Task: estimate the PBEsol+D3(BJ) result for a 2D slab of monoclinic TeAsI (P2₁/m) (thickness of 3 layers).
Answer: electron affinity (EA) 4.44 eV

Q: What does GGA-PBEsol give for the (001) surface of orthorhombic TlCdBr₃ (Pnma) (22.8 Å slab)?
A: The electron affinity (EA) is 3.39 eV.